Computed values

3C-SiC [F-43m, no. 216], at p = 12 GPa by PET-OMat-S (machine-learned potential) => enthalpy relative to the P63mc phase (form 1) -6.63 meV/atom